First-principles data

| compound | space group | case | method | remark | mean outward shift of the defect site's first shell of neighbours [Å] | largest shift of a host atom [Å] |
|---|---|---|---|---|---|---|
| orthorhombic Ni₃RhFe₄ | #51 | neutral rhodium-on-nickel antisite defect (Rh_{Ni}) (site 3 of 3), calculated in a cell of 32 atoms | r2SCAN | doubtful: the cells may differ in a second way, such as a distortion that only some of them made, so their differences needn't come from the stated change | 0.049 | 0.189 |
| orthorhombic Ta₅Ti₅Si₆ | #38 | neutral titanium-on-tantalum antisite defect (Ti_{Ta}) (next to 5 Si, 6 Ta and 4 Ti), calculated in a cell of 32 atoms | r2SCAN | - | 0.002 | 0.042 |